DFT results

Pd(100)|NiO|NiO|MgO at +0.4% strain by VASP (PBE+U) => work function Φ 3.35 eV, ordering energy E$_{order}$ 67.2 meV, work of separation 0.795 J/m^2
Ag(100)|MgO|NiO|NiO at +1% strain by PBE+U => work function Φ 3.53 eV, ordering energy E$_{order}$ 60.6 meV, thin-film stress 0.773 N/m, work of separation 0.380 J/m^2
Ag(100)|NiO|NiO|NiO at +0.6% strain by VASP (PBE+U) => work function Φ 3.54 eV, ordering energy E$_{order}$ 59.1 meV, work of separation 0.469 J/m^2
Au(100)|NiO|MgO at −1% strain by our DFT code (PBE) => work function Φ 3.46 eV, ordering energy E$_{order}$ 147 meV, thin-film stress 0.660 N/m, work of separation 0.560 J/m^2